DFT results

Compound; Space group; Case; Theory; Result
BaBi2O4; C2/m; (100) surface; r2SCAN+rVV10; "semilocal electron affinity χ = E_vac − EC 1.82 eV; ionization potential (semilocal DFT) 4.86 eV"
Na3OI; P63/mmc; -; DFT-HSE06; calculated min. direct gap 3.17 eV
Y4PbN3; P63/mmc; -; DFT-r2SCAN; bulk modulus B0 122 GPa
Rh2LiAs; Fm-3m; -; DFT-r2SCAN; magnetization M 0.0 μB per atom